Simulation summary

Formula & Space group & Theory & Remark & ΔE$_{f}$ [eV/atom] & observed \\
\hline
Cs$_{2}$Sb$_{2}$STe$_{2}$Se & P1 & PET-OMAD-S (machine-learned potential) & - & -0.6 & - \\
Ti6In2O & P-3m1 & N12 & - & -0.8 & - \\
CdSbCl & P2$_{1}$/m & rVV10 & - & -0.6 & - \\
AsTe$_{2}$ & C2/m & LAK & doubtful: it includes the strain energy of another functional's geometry & 0.2 & - \\
BaSr$_{3}$Hg$_{4}$In$_{4}$ & Pm & HSE06 hybrid DFT & - & -0.5 & - \\
In$_{3}$Ga$_{2}$As$_{2}$Sb$_{3}$ & R3m & HSE06 hybrid DFT & doubtful: it includes the strain energy of another functional's geometry & -0.3 & - \\
La3Zn2Ga & Cmmm & PET-OMat-S (machine-learned potential) & - & -0.4 & - \\
BaLa$_{2}$Cd & P4mm & PET-MAD-S 1.6 (machine-learned potential) & - & -0.2 & - \\
NbZrTa$_{2}$Ge$_{2}$ & I4mm & PET-MAD-S 1.6 (machine-learned potential) & - & -0.6 & - \\
Ba$_{4}$AgAs & P2/m & rVV10 & - & -0.5 & - \\
WTi3CN & Amm2 & r2SCAN meta-GGA & - & -0.9 & - \\
Sr$_{2}$AuAs & Fm-3m & DFT (PBEsol) & - & -0.9 & - \\
gallium(II) sulfide & R3m & rev-vdW-DF2 & - & -0.7 & GaS (P63/mmc): formation enthalpy -196 kJ/mol \\
Ta$_{4}$Ru$_{3}$Al & P4/mmm & SCAN+rVV10 & - & -0.3 & - \\
Cs$_{2}$Ga$_{2}$BiAsO & Cm & DFT-LDA & - & -0.8 & - \\
WMo$_{3}$N$_{4}$ & P3m1 & r2SCAN meta-GGA & - & -0.2 & - \\
VZrCN & P4/nmm & vdW-DF-C09 & doubtful: it includes the strain energy of another functional's geometry & -1.3 & - \\
BaAuGa$_{3}$ & I4mm & HSE06 hybrid DFT & - & -0.6 & - \\
Mg2AgGaTe4 & I-42m & HSE06 hybrid DFT & - & -0.7 & - \\
MnAlH$_{6}$ & R-3 & HSE06 hybrid DFT & doubtful: it relaxed to a cell whose proportions differ from the given one's by over 8% & 0.1 & - \\
NbMoPd & P4/nmm & SCAN & doubtful: it includes the strain energy of another functional's geometry & -0.2 & - \\
CoCu2SiS4 & No. 7 & DFT (PBEsol) & not the ground state & -0.4 & - \\
Ta$_{2}$Nb$_{3}$WC$_{6}$ & P3m1 & DFT (PBEsol) & - & -0.5 & - \\
Cu$_{3}$Zn$_{2}$Sb & P-3m1 & r2SCAN meta-GGA & - & 0.1 & - \\